Within transition-state theory on HSE06-D3(BJ)//r²SCAN+rVV10, the reaction SiH3CH3(g) → SiH3* + CH3* (dissociative adsorption) at two top atoms that surface each other across a trough (bare Si and bare Si) on otherwise H-passivated Si(110) surface (lateral cell area of 1.25 nm²) (remark: r2SCAN+rVV10 missed its lab check on barriers) is found to have a base-10 logarithm of the rate constant (s⁻¹) at 800 °C, with the adsorbed state as the initial state of 8.1 and a base-10 logarithm of the rate constant (s⁻¹) at 1000 °C, with the adsorbed state as the initial state of 8.5.

Within transition-state theory on HSE06-D3(BJ)//r²SCAN+rVV10, the reaction O-H* + SiMe3(OMe) → O-SiMe2(OMe)* + CH4 (first ligand exchange) on α-cristobalite SiO2(101) with 4.9 single silanols per nm² (1.63 nm² cell) (remark: r2SCAN+rVV10 missed its lab check on barriers) is found to have a base-10 logarithm of the rate constant (s⁻¹) at 100 °C, with the adsorbed state as the initial state of -14.2, a base-10 logarithm of the rate constant (s⁻¹) at 200 °C, with the adsorbed state as the initial state of -8.7, a base-10 logarithm of the rate constant (s⁻¹) at 300 °C, with the adsorbed state as the initial state of -5.2 and a base-10 logarithm of the rate constant (s⁻¹) at 400 °C, with the adsorbed state as the initial state of -2.7.